Simulation summary

[Ni(NH3)4(H2O)2]³⁺ complex in water, octahedral, doublet
functional: ωB97M-V/SMD//B3LYP-D4 with no outer waters
Wiberg bond order from Ni to ammonia: 0.40
lowest Wiberg bond order from Ni to water: 0.16
highest Wiberg bond order from Ni to water: 0.17